## γ-YDS(010) slab (P2_1/c), 10.8 Å slab
DFT-LDA results
remark: doubtful: it includes the strain energy of another functional's geometry
surface energy per unit area: 1.28 J/m2

## BaBiO2Br(100) slab (I4mm), 6.1 Å slab
SCAN results
electron affinity χ: 3.10 eV

## Hf2Nb3CN4 (Cm)
DFT (PBEsol) results
formation energy per atom: -1.41 eV per atom

## Ca4OF6 (P42/nmc)
SevenNet-0 (machine-learned potential) results
C44: 34.61 GPa
max. Γ phonon freq. (computed cell): 433.7 cm⁻¹
Poisson's ratio from the Hill-averaged bulk and shear moduli: 0.293
polycrystalline longitudinal sound velocity: 6.451 km s⁻¹
speed of sound (shear waves, polycrystal): 3.490 km s⁻¹
θD^el: 470.9 K

## carbon (R-3m), free-standing 2D crystal, layer count 5
rev-vdW-DF2 results
ionization potential (IP): 4.48 eV
measured: C (graphene, P6/mmm): ionisation energy = 4.6 eV (monolayer)

## Sn2GeTe4Se2, free-standing 2D crystal
DFT-LDA results
density of states N(E) averaged over approximately EF ± 0.4 eV: 0.477 states/eV per atom
enthalpy of mixing from the two-dimensional end members Sn2GeSe6 and Sn2GeTe6 of the same structure type: 4.486 meV/atom

## Li2VMoO4 (C2/m)
DFT-LDA results
density of states N(E) averaged over approximately EF ± 0.2 eV: 0.383 states/eV per atom

## TaTiZnSi (Fmmm)
RPBE results
density of states N(E) averaged over approximately EF ± 0.4 eV: 0.550 states/eV per atom

## TiPBr (P3m1)
PET-OMat-S+D3(BJ) (machine-learned potential) results
bulk modulus B0: 36 GPa

## YRu2Si2 (I4/mmm), Al substituting for Si, 1 in 10
rev-vdW-DF2 results
remark: doubtful: it includes the strain energy of another functional's geometry
substitutional energy: 1.10 eV

## HfTiN (Cmmm), neutral missing Ti atom (v_{Ti}), supercell of 24 atoms
DFT (PBE) results
density of states N(E) averaged over approximately EF ± 0.4 eV: 0.553 states/eV per atom

## ordered PbS0.8Te0.2(110) slab (I4/m), 6.7 Å slab
PET-OMat-S (machine-learned potential) results
surface energy per unit area: 0.28 J/m2